Formula & System & Functional & Remark & Result \\
\hline
α-cristobalite SiO2(101) with 4.9 Si-H per nm² & reaction Si-H* + Mo(PhEt)2 → Si-Mo(PhEt)(PhEt·H)* (Mo(PhEt)2 = bis(ethylbenzene)molybdenum), 1.63 nm² cell & rev-vdW-DF2//r2SCAN+rVV10 & r2SCAN+rVV10 missed its lab check on barriers; a lower path may exist; the saddle may be that of another motion & activation barrier from the adsorbed state 1.71 eV; E$_{TS}$ relative to the separated reactants 1.18 eV \\
a-Si$_{3}$N$_{4}$ surface bearing 4.3 NH$_{2}$ groups and 4.3 NH groups per nm² & reaction N-H* + Ni(dmap)2 → N-Ni(dmap)* + Hdmap (Ni(dmap)2 = bis(1-dimethylamino-2-propoxo)nickel), 2.33 nm² surface unit cell, gas-phase pressure of 10 Pa & transition-state theory on HSE06-D3(BJ)//r2SCAN+rVV10 & r2SCAN+rVV10 missed its lab check on sticking probabilities; a lower, reacted state exists; a structure isn't fully relaxed; its edge-sharing tetrahedra may be unusually reactive; its electronic state is in doubt; one patch of a glass that a learned potential made; the slab has a lower form & Arrhenius activation energy for reaction from the adsorbed state (250 °C) 1.01 eV; log10(k/s⁻¹) from the adsorbed state at 250 °C 3.9; log10 of the reaction probability per impingement at T = 250 °C -3.7 \\